{"compound": "CdZnGe2As4", "space_group": "I-4", "method": "HSE06", "formation energy [eV/atom]": -0.20}